Simulation summary

With GGA-PBEsol, we obtain for the Mn-Fe-Ga compound Mn<sub>3</sub>Fe<sub>3</sub>Ga<sub>2</sub> in Amm2, orthorhombic a near-Fermi-level density of states (DOS, window half-width ≈ 0.2 eV) of 0.934 states/eV per atom, a near-E<sub>F</sub> spin polarization of 33.64 % and a largest atomic spin magnetic moment of 1.839 μ_B.

Calculations on Zn<sub>4</sub>Sn<sub>2</sub>SiGeN<sub>8</sub> in P1, triclinic with GGA-PBE yield an effective mass of electrons of 0.14 m0.